First-principles data

optB88-vdW//rev-vdW-DF2 run on reaction (CH3)2NNH2* → N(CH3)2* + NH2* on Ru(0001) precovered with 1.9 (MeCp) per nm², 1.59 nm² cell (remark: the same calculation in rev-vdW-DF2 missed its lab check on clean surfaces' barriers; the clean surface's cell may differ in width) finished: transition-state destabilization relative to the clean surface, both energies referenced to the gas (positive = less stable) = 0.46 eV
r²SCAN run on InAlP2 (P-4m2) with Si on 12.5% of the In sites (1.4×10²¹ cm⁻³), ordered alloy, periodic array of neutral dopants, at the undoped r2SCAN lattice, no spin-orbit coupling (remark: not checked against measurements; the Fermi level is uncertain; the sampled k-points may miss some valleys) finished: penetration of the Fermi level into the conduction band = 0.357 eV
r2SCAN+rVV10 run on a-SiOₓ (x = 1.5, Si44O66 model), reaction Si-Si + HCl → Si-Cl + H-Si of one molecule with one Si-Si bond, mean over 3 typical bonds (remark: barely checked against measurements; the glass is a bond-switching model; probably about 0.2 eV too low, to judge by coupled cluster on molecules; many such bonds gave no path) finished: barrier height ΔE‡ relative to the infinitely separated molecule and glass = 1.62 eV, ΔE‡ relative to the molecule's lowest minimum beside the bond = 1.55 eV
ωB97M-V//ωB97X-D3(BJ) run on gas-phase reaction WF6 + Si(NH2)(OSiH3)3 → W(NH2)F5 + SiF(OSiH3)3, second reactant: a molecular model of an amino group on oxide; surface modeled: silicon oxynitride (remark: not checked against measurements) finished: enthalpy change from reactants to products at 298 K = -34.8 kJ/mol, ΔG_rxn (100 °C, 1 bar) = -36.1 kJ/mol, ΔG_rxn (200 °C, 1 bar) = -36.3 kJ/mol, ΔG_rxn (300 °C, 1 bar) = -36.3 kJ/mol, ΔG_rxn (400 °C, 1 bar) = -36.4 kJ/mol
transition-state theory on ωB97M-V//r2SCAN+rVV10 run on hydroxylated m-HfO2(-111), OH_t = 2.3 nm⁻² and OH_br = 2.3 nm⁻² (t = terminal, br = bridging), reaction O-Si(OEt)3* + H2O → O-Si(OH)(OEt)2* + EtOH (co-reactant's ligand exchange; following O-H* + Si(OEt)4 → O-Si(OEt)3* + EtOH; the grafted Si is bonded to two O of the surface), 1.31 nm² cell (remark: r2SCAN+rVV10 missed its lab check on barriers; a higher saddle may lie on the way; the barrier may be largely the molecule's release from another site) finished: log10 of the gas-surface reaction rate in s⁻¹ per free site at a reactant gas pressure of 1 Torr and 400 °C = -2.7, log10 of the rate constant in s⁻¹ from the adsorbed state at 100 °C = -12.6, log10 of the rate constant in s⁻¹ from the adsorbed state at 200 °C = -7.2, log10 of the rate constant in s⁻¹ from the adsorbed state at 300 °C = -3.7, log10 of the rate constant in s⁻¹ from the adsorbed state at 400 °C = -1.2
rev-vdW-DF2//r2SCAN+rVV10 run on bulk solid phase of MgCl2 (R-3m), etch reaction MgCl2(s) + CH3SH(g) → MgCl(SCH3)(g) + HCl(g) (remark: only r2SCAN+rVV10 has a lab check's verdict) finished: energy change of the overall reaction per etched atom = 3.25 eV
HSE06 run on wurtzite gallium nitride, Rh_{Ga}, charge -1, spin 3/2, about C3v symmetry, nucleus: N with 3 Ga at 1.90 Å and 1 Rh at 2.13 Å, 2.13 Å from the atom with the most spin, mean of 4 alike finished: smallest-magnitude principal value of the ¹⁴N hyperfine tensor = 6.21 MHz, ¹⁴N HFC principal value A_ii (second largest in magnitude) = 6.42 MHz, principal ¹⁴N hyperfine coupling constant of largest magnitude = 11.5 MHz, core-polarization contribution to the ¹⁴N isotropic hyperfine coupling constant = -2.34 MHz
ωB97X-D3(BJ) run on gaseous Sc(NHMe)3⁻, doublet, anion of: tris(methylamido)scandium (remark: the ion is at best metastable) finished: E_ZPE = 4.283 eV
transition-state theory on HSE06-D3(BJ)//r2SCAN+rVV10 run on α-cristobalite SiO2(101) with 4.9 single silanols per nm², reaction O-Mn(iPr-amd)* + NH3 → O-Mn(NH2)* + HiPr-amd (co-reactant's ligand exchange; following O-H* + Mn(iPr-amd)2 → O-Mn(iPr-amd)* + HiPr-amd; the grafted Mn is bonded to one O and one OH of the surface; iPr-amd = N,N'-diisopropylacetamidinato), 1.63 nm² cell (remark: r2SCAN+rVV10 missed its lab check on barriers; a barrierless path may exist) finished: log10 of the rate constant in s⁻¹ from the adsorbed state at 400 °C = 6.1
r2SCAN with semicore states run on amorphous Ga-Zn-O with Ga:Zn = 2:1, Zn atom (bonded to 4 O at 1.91 to 2.06 Å), defect-free, quenched sample 8 (remark: such values missed their lab check; a learned potential made the glass) finished: nuclear quadrupole coupling constant C_Q of ⁶⁷Zn = 37.2 MHz
HSE06 run on theta-alumina (C2/m), Hf_{Al}, on the Al site with 6 O neighbours at a mean 1.93 Å, net spin 0 μB at charge +1 and 1 μB at charge 0 (remark: such energies were too low in their lab check) finished: vertical optical ionization energy, electron to the conduction band, initial charge state 0 = 2.65 eV, vertical emission energy for radiative hole capture at charge state 0 = 3.93 eV
r2SCAN+rVV10 run on short-circuited W(110)/HfO2(001)/W(110) capacitor with a polar Pca2_1 film, 8 cation planes thick, bcc W strained to fit the film, abrupt single-domain model, polarization counted from cubic fluorite, with 1/2 O added and 1/2 H added for each outermost cation at its top interface, polarized away from the top interface, at the interface that the polarization points away from (remark: not checked against measurements) finished: Hf(film)–W(electrode) contacts per unit interface area = 24.2 per nm², closest Hf(film)···W(electrode) contact = 3.10 angstrom, mean interfacial bond length between film Hf and electrode W = 3.57 angstrom
rev-vdW-DF2 run on Pt(CH3)F5 adsorbed on Pt(111) (remark: this method missed its lab check) finished: ΔE_f [Pt(s), CH4(g), HF(g), H2(g) reference] = 4.40 eV
r2SCAN on r2SCAN+rVV10 geometries run on clean Ta(110) surface, W atom (in C5O5W; bonded to 5 C, and to 2 Ta of the surface) of reacted W(CO)6 (split into C5O5W (on Ta) and CO (on Ta)), coverage 0.81 per nm² (remark: other products may be lower) finished: ground-state Bader charge of W = 1.25 e, Bader charge of W with the core hole (hole charge included) = 0.84 e, extra electrons in the adsorbate's Bader volumes with the core hole relative to the ground state (overestimate of charge transfer) = 1.04
PBEsol ΔSCF on r2SCAN+rVV10 geometries run on clean W(110) surface, C atom (bonded to H and 2 C, and to W of the surface) of intact adsorbed ZrCp(NMe2)3, coverage 0.88 per nm² (remark: its lab check passed, but had no case like this; partly dissociated, with a bond stretched by over 18%) finished: binding energy of the C 1s photoemission line (zero at the Fermi level, calibrated using one measured line) = 284.07 eV
rev-vdW-DF2 run on Y_Mo–V_Se complex in free-standing monolayer 2H-MoSe2 (remark: not checked against measurements) finished: binding energy (neutral defects, positive = bound) = 0.69 eV
HSE06 on r2SCAN geometries run on amorphous In-Zn-O with In:Zn = 2:1, In atom (bonded to 6 O; 3.95 Å from the defect) at an O vacancy holding one H (charge -1; as H on metal; the missing O was bonded to 3 In; nearest metals In at 1.7 Å, In at 1.9 Å, In at 2.2 Å, In at 3.3 Å and In at 3.7 Å) (remark: such values missed their lab check, which had only other elements; a learned potential made the glass; it may ionize in a larger cell; metals trap two of the electrons, and in HSE06 such forms are almost never as stable as charge +1; the sign means little, as η is near 1) finished: ¹¹⁵In quadrupole coupling C_Q (eQV_zz/h) = 109 MHz
r2SCAN with semicore states run on amorphous In-Ga-O with In:Ga = 3:1, O atom (bonded to 3 In at 2.01 to 2.20 Å), defect-free, quenched sample 5 (remark: such values missed their lab check; a learned potential made the glass) finished: ¹⁷O quadrupole coupling C_Q (eQV_zz/h) = 4.70 MHz
r2SCAN ΔSCF on r2SCAN+rVV10 geometries run on bare cubic TaN(100), distorted, C atom (bonded to F and 2 C, and to Ta of the surface) of intact adsorbed hexafluorobutadiene, coverage 0.65 per nm² (remark: not checked against measurements; the thin slab distorts; the surface is metastable, as it has a lower form; the slab is probably too thin, so it may be 0.4 eV off; at best metastable, as a reacted form is lower) finished: core-level C 1s binding-energy shift (relative to C bonded to 2 C and F in gaseous C4F6, after adding the adsorbate-free surface's work function) = -3.99 eV, initial-state part of the C 1s shift (relative to C bonded to 2 C and F in gaseous C4F6, after adding the adsorbate-free surface's work function) = -0.57 eV, final-state (screening) part of the C 1s shift (relative to C bonded to 2 C and F in gaseous C4F6, after adding the adsorbate-free surface's work function) = -3.42 eV
LAK on r2SCAN geometries run on rutile GeO2 (P42/mnm) with Cl on 3.12% of the O sites (2.2×10²¹ cm⁻³), periodic array of neutral dopants, at the undoped r2SCAN lattice, no spin-orbit coupling (remark: the same calculation in HSE06 missed its lab check) finished: Fermi level position with respect to the valence band edge (E_F − E_v) = 4.306 eV, energy upshift ΔE of the fundamental absorption edge = 1.742 eV, electron conductivity effective mass = 0.605 m0, bare plasma energy = 2.26 eV
HSE06 run on V_O with added N near the a-Al2O3/a-InGa3Zn2O8 interface, 2.6 Å into the amorphous InGa3Zn2O8 from interface 1 (remark: one site in one model; includes a wider rearrangement of the stack; a lower structure may be missing; its depth differs with its charge; not checked against measurements) finished: binding energy of N relative to a free N atom (positive if bound), charge state +2 before and after binding = 2.67 eV, dissociation energy for release of a free N atom, E_F = E_VBM of a-InGa3Zn2O8 = 2.67 eV
r2SCAN ΔSCF on r2SCAN+rVV10 geometries run on bare monoclinic ZrO2(-111), F atom (bonded to W; F-W 1.85 Å) of intact adsorbed WF6, coverage 0.75 per nm² (remark: its lab check passed, but had no case like this; at best metastable, as a reacted form is lower; less sure, as electrons probably drifted into a level that the hole pulls down) finished: F 1s binding energy (referenced to the vacuum level of the adsorbate-free surface, calibrated to one measured line) = 690.57 eV
HISS run on a regular As-As bond with added H and OH near the interface of Al2O3 on As-terminated In0.5Ga0.5As(001), 1.2 Å into the In0.5Ga0.5As from interface 1, the upper As-terminated (001) face of In0.5Ga0.5As against Al2O3 (remark: one site in one model; a metastable level in HSE06; a lower structure may be missing; the same calculation in HSE06 missed its lab check) finished: thermodynamic charge-state transition energy (-1/-2) from the valence band top of In0.5Ga0.5As = 0.36 eV
r2SCAN on HSE06 geometries run on periclase (magnesium oxide), Al_{Mg}–H_{i}, charge +1, spin 1/2, about Cs symmetry, nucleus: Mg with 1 H at 1.84 Å and 6 O at 2.03 to 2.43 Å, 1.84 Å from the atom with the most spin (remark: this charge is never the stable one) finished: ²⁵Mg nuclear quadrupole coupling constant = 3.88 MHz, net spin within the atom's Voronoi cell = 0.003 electrons